First-principles data

compound, space group, functional, remark, Cu₃PdN–Fe₃PdN mixing energy (Pm-3m endmembers as reference) [meV atom⁻¹]
FeCu2PdN, P4/mmm, SevenNet-l3i5 (machine-learned potential), doubtful: the cell and its end members may not have kept one structure, -10.61